- wurtzite GaN [P63mc], Li on Ga's site next to Sc on Ga's site, charge -1, spin 1/2, about C1 symmetry, nucleus: Ga with 4 N at 1.94 to 1.95 Å, 3.51 Å from the atom with the most spin: HSE06 (remark: the isotropic part lacks core polarization) principal value of A(⁶⁹Ga) closest to zero -8.91 MHz, ⁶⁹Ga A-tensor eigenvalue of intermediate magnitude -10.2 MHz, gallium-69 hyperfine parameter along the principal axis of strongest coupling -10.5 MHz